Computed values

crystal	symmetry	case	functional	remark	result
orthorhombic LaTaN2O	Fmmm	uniaxial [010] strain of +1%	GGA-PBEsol	doubtful	m_h* (harmonic average over directions) 0.297 m_e
CaZrSi2	Amm2	-	MACE-MPA-0 (machine-learned potential)	without LO-TO splitting	highest Γ-point phonon frequency 338 cm⁻¹